Simulation summary

[r²SCAN with HSE06 band edges] TaLi7O6 [R3, rhombohedral], erbium dopant on a lithium site, 3a site at (0, 0, 0) (remark: further charges may be stable; 4f levels left out): charge-state transition level (2+/1+) referenced to the VBM = 4.87 eV, charge-state transition level (2+/1+) under the CBM = 1.22 eV, charge-state transition level (1+/0) referenced to the VBM = 5.25 eV, donor ionization energy (1+/0) = 0.84 eV
[r²SCAN] monoclinic hafnium oxide [P21/c, monoclinic], pair made of a lutetium dopant on a hafnium site and a nitrogen dopant on an oxygen site (remark: the host may rearrange around Lu_Hf–N_O(+3); the host may rearrange around Lu_Hf–N_O(+2)): charge-state transition level (3+/2+) referenced to the VBM = 0.70 eV
[r²SCAN+rVV10 with HSE06 band edges] hafnium trisulfide [P21/m, monoclinic], arsenic dopant on a sulfur site, 2e site (0.03, 0.25, 0.83): charge-state transition level (3+/2+) referenced to the VBM = 0.21 eV, charge-state transition level (3+/2+) under the CBM = 1.76 eV, charge-state transition level (2+/1+) referenced to the VBM = 0.47 eV, charge-state transition level (2+/1+) under the CBM = 1.50 eV, charge-state transition level (1+/0) referenced to the VBM = 1.03 eV, donor ionization energy (1+/0) = 0.94 eV
[DD-RSH-CAM] barium molybdate [P21/m, monoclinic], interstitial hydrogen atom (remark: further charges may be stable): charge-state transition level (1+/0) referenced to the VBM = 5.11 eV, donor ionization energy (1+/0) = 2.45 eV, acceptor ionization energy (0/1-) = 5.93 eV, charge-state transition level (0/1-) under the CBM = 1.63 eV
[HSE06] kyawthuite (bismuth antimonate), bismuth vacancy: acceptor ionization energy (0/1-) = 1.47 eV, charge-state transition level (0/1-) under the CBM = 2.83 eV, charge-state transition level (1-/3-) referenced to the VBM = 1.69 eV, charge-state transition level (1-/3-) under the CBM = 2.60 eV
[r²SCAN+rVV10 with HSE06 band edges] zinc telluride [F-43m, cubic], interstitial iron atom: charge-state transition level (2+/1+) referenced to the VBM = 0.16 eV, charge-state transition level (2+/1+) under the CBM = 2.16 eV, charge-state transition level (1+/0) referenced to the VBM = 1.70 eV, donor ionization energy (1+/0) = 0.62 eV, acceptor ionization energy (0/1-) = 2.06 eV, charge-state transition level (0/1-) under the CBM = 0.26 eV
[r²SCAN+rVV10 with HSE06 band edges] InBiTeS2 [P21/m, monoclinic], nitrogen dopant on a sulfur site, 2e site (0.95, 0.25, 0.12): charge-state transition level (1+/0) referenced to the VBM = 0.12 eV, donor ionization energy (1+/0) = 1.49 eV, acceptor ionization energy (0/1-) = 0.14 eV, charge-state transition level (0/1-) under the CBM = 1.47 eV
[r²SCAN with HSE06 band edges] GaZn2AgSe4 [I-42m, tetragonal], zinc on the gallium site (remark: further charges may be stable): acceptor ionization energy (0/1-) = 0.19 eV, charge-state transition level (0/1-) under the CBM = 1.65 eV
[r²SCAN+rVV10 with HSE06 band edges] ordered GeSe0.5S0.5 [P21/m, monoclinic], arsenic dopant on a germanium site, 2e site (0.11, 0.25, 0.37) (remark: further charges may be stable): charge-state transition level (1+/1-) referenced to the VBM = 0.96 eV, charge-state transition level (1+/1-) under the CBM = 0.58 eV
[PBE0] rutile SnO2 [P42/mnm], N on O's site next to Sb on Sn's site (remark: N_O–Sb_Sn(+6) may not be converged; the host may rearrange around N_O–Sb_Sn(+6)): charge-state transition level (6+/1+) referenced to the VBM = 0.91 eV
[r²SCAN+rVV10 with HSE06 band edges] Ga4SbAs3 [P-43m], O on As's site: charge-state transition level (1+/1-) referenced to the VBM = 0.32 eV, charge-state transition level (1+/1-) under the CBM = 0.51 eV
[HSE06] ordered Hf0.5Zr0.5O2 [Pc, monoclinic], pair made of a silicon dopant on a hafnium site and a hafnium vacancy, compositionally ordered alloy (remark: Si_Hf–v_Hf(+1) can rearrange into a lower defect; the host may rearrange around Si_Hf–v_Hf(+1); a lower state of Si_Hf–v_Hf(+1) may be missing; the host may rearrange around Si_Hf–v_Hf(0)): charge-state transition level (1+/0) referenced to the VBM = 0.79 eV, donor ionization energy (1+/0) = 4.79 eV